Calculated properties

r2SCAN+rVV10 with HSE06 band edges run on Pm-3m RuAl(100) on P-4m2 AlGaAs2(100) [zincblende (110)] (remark: this method failed a lab check: a barrier's change between two metals on one substrate) finished: electron barrier = 0.94 eV, hole barrier = 0.81 eV
r2SCAN with HSE06 band edges run on CdCu/amorphous HfO2 interface (remark: a learned potential made the glass; doubtful) finished: hole barrier = 3.999 eV